DFT results

Task: estimate the LDA result for Sc<sub>3</sub>InB (space group Pm-3m, #221) (with the lattice vectors of Sc<sub>3</sub>InN).
Answer: average DOS within approximately ±0.2 eV of the Fermi level 0.941 states/eV per atom

Task: estimate the MACE-MPA-0 (machine-learned potential) result for ZrNbMo<sub>2</sub> (space group Fm-3m, #225).
Answer: E<sub>f</sub> -0.01 eV per atom

Task: estimate the PBEsol result for Na4IBr3 (space group Pm-3m).
Answer: average electron effective mass 0.30 m_e

Q: What does PBE give for gamma-MoC (space group P-6m2, #187) (pressurized to 5 GPa) (remark: without LO-TO splitting)?
A: The ω<sub>max</sub>(Γ) is 605 cm⁻¹.